Computed values

We ran rev-vdW-DF2 on the band of the antisymmetric Mo-C stretch of C bonded to Mo and O (mixed with the skeletal bend at C bonded to Mo and O; skeletal bend at Mo bonded to five C and O; 3 modes per cell) at the reacting site after the step Mo(CO)6 → Mo(CO)5* + CO on α-cristobalite SiO2(101) with 4.9 single silanols per nm² (1.6 nm² cell) (remark: not checked against measurements; the product may have lower forms; less sure, as it couples to atoms that were held) and found that its IR intensity per cell with the field normal to the surface is 2.0 km/mol.